At the r2SCAN+rVV10 level, orthorhombic BeF2 (space group Cmc21, orthorhombic) (temperature: 300) shows a lattice thermal conductivity in r2SCAN with dispersion forces at 300 K in the best direction of 27.4 W/(m K), a mean lattice thermal conductivity with one isotope of each element at 300 K by the Boltzmann equation in r2SCAN of 13.20 W/(m K), a share of the heat-carrying phonons' scattering that is by four-phonon collisions at 300 K by the Boltzmann equation in r2SCAN of 15.0 %, a free path beyond which half of the heat is carried at 300 K by the Boltzmann equation in r2SCAN of 10.1 nm, a lattice thermal conductivity along a at 300 K by the Boltzmann equation in r2SCAN of 27.41 W/(m K) and a lattice thermal conductivity along b at 300 K by the Boltzmann equation in r2SCAN of 1.68 W/(m K). According to r2SCAN+rVV10, ReSeS (space group P-1) (temperature: 300) has a lattice thermal conductivity in r2SCAN with dispersion forces at 300 K in the best direction of 46.4 W/(m K), a mean lattice thermal conductivity with one isotope of each element at 300 K by the Boltzmann equation in r2SCAN of 29.11 W/(m K), a share of the heat-carrying phonons' scattering that is by four-phonon collisions at 300 K by the Boltzmann equation in r2SCAN of 1.0 %, a free path beyond which half of the heat is carried at 300 K by the Boltzmann equation in r2SCAN of 158.6 nm, a lattice thermal conductivity along a at 300 K by the Boltzmann equation in r2SCAN of 45.62 W/(m K) and a lattice thermal conductivity along b at 300 K by the Boltzmann equation in r2SCAN of 38.07 W/(m K). At the r2SCAN+rVV10 level, tetradymite-type Sb2Te2Se (space group R-3m) shows a lattice thermal conductivity in r2SCAN with dispersion forces at 300 K in the best direction of 2.5 W/(m K). According to r2SCAN+rVV10, trigonal MoSeS (space group P-3m1, trigonal) (temperature: 300) has a lattice thermal conductivity in r2SCAN with dispersion forces at 300 K in the best direction of 68.3 W/(m K), a mean lattice thermal conductivity with one isotope of each element at 300 K by the Boltzmann equation in r2SCAN of 53.04 W/(m K), a share of the heat-carrying phonons' scattering that is by four-phonon collisions at 300 K by the Boltzmann equation in r2SCAN of 2.0 %, a free path beyond which half of the heat is carried at 300 K by the Boltzmann equation in r2SCAN of 139.9 nm, a lattice thermal conductivity along a at 300 K by the Boltzmann equation in r2SCAN of 68.25 W/(m K) and a lattice thermal conductivity along b at 300 K by the Boltzmann equation in r2SCAN of 68.25 W/(m K). At the r2SCAN+rVV10 level, trigonal SnSeS (space group P-3m1, trigonal) (temperature: 300) shows a lattice thermal conductivity in r2SCAN with dispersion forces at 300 K in the best direction of 11.8 W/(m K), a mean lattice thermal conductivity with one isotope of each element at 300 K by the Boltzmann equation in r2SCAN of 8.35 W/(m K), a share of the heat-carrying phonons' scattering that is by four-phonon collisions at 300 K by the Boltzmann equation in r2SCAN of 4.6 %, a free path beyond which half of the heat is carried at 300 K by the Boltzmann equation in r2SCAN of 43.2 nm, a lattice thermal conductivity along a at 300 K by the Boltzmann equation in r2SCAN of 11.85 W/(m K) and a lattice thermal conductivity along b at 300 K by the Boltzmann equation in r2SCAN of 11.85 W/(m K). At the r2SCAN+rVV10 level, trigonal GaSi2Se (space group P3m1, trigonal) shows a lattice thermal conductivity in r2SCAN with dispersion forces at 300 K in the best direction of 32.6 W/(m K). According to r2SCAN+D4, PtAl2V2Te7 (space group P3m1) (temperature: 300) (remark: without scattering by spins) has a lattice thermal conductivity in r2SCAN with dispersion forces at 300 K in the best direction of 17.6 W/(m K), a mean lattice thermal conductivity with one isotope of each element at 300 K by the Boltzmann equation in r2SCAN of 12.77 W/(m K), a lattice thermal conductivity along a at 300 K by the Boltzmann equation in r2SCAN of 17.61 W/(m K), a lattice thermal conductivity along b at 300 K by the Boltzmann equation in r2SCAN of 17.61 W/(m K) and a lattice thermal conductivity along c at 300 K by the Boltzmann equation in r2SCAN of 0.90 W/(m K). At the r2SCAN+rVV10 level, trigonal WMoS4 (space group P-3m1, trigonal) (temperature: 300) shows a lattice thermal conductivity in r2SCAN with dispersion forces at 300 K in the best direction of 145.3 W/(m K), a mean lattice thermal conductivity with one isotope of each element at 300 K by the Boltzmann equation in r2SCAN of 121.92 W/(m K), a share of the heat-carrying phonons' scattering that is by four-phonon collisions at 300 K by the Boltzmann equation in r2SCAN of 3.5 %, a free path beyond which half of the heat is carried at 300 K by the Boltzmann equation in r2SCAN of 278.9 nm, a lattice thermal conductivity along a at 300 K by the Boltzmann equation in r2SCAN of 145.28 W/(m K) and a lattice thermal conductivity along b at 300 K by the Boltzmann equation in r2SCAN of 145.28 W/(m K).